First-principles data

Calculations on gaseous Mo(allyl)(CO) (name: (allyl)(carbonyl)molybdenum) with CCSD(T)//ωB97X-D3(BJ) (remark: not checked against measurements; a ground state's spin is unsure) yield an ionisation energy (vertical) of 6.85 eV, an EA_v of 0.94 eV, an EA_ad of 1.02 eV and an anion vertical electron detachment energy (VEDE) of 0.99 eV.
Calculations on a surface Ru atom (bonded to H and 9 Ru; 1.2 Å below the adsorbate-free surface's top heavy atom) beside the adsorbed product of the step H2O → OH* + H* (H2O dissociates at a bond to H) on O-precovered Ru(0001) (0.25 ML, hcp sites, 2×2) (at a coverage of 0.99/nm²) with r2SCAN ΔSCF on r2SCAN+rVV10 geometries (remark: the product may have lower forms) yield a Ru 3d5/2 core-level binding energy relative to EF (calibrated against one experimental peak) of 279.53 eV, a Ru 3d5/2 core-level shift with respect to the substrate line of -0.47 eV, an initial-state part of BE(Ru 3d5/2) − BE(substrate Ru 3d5/2) of -0.39 eV and a final-state (screening) contribution to the Ru 3d5/2 binding energy shift from the substrate line of -0.08 eV.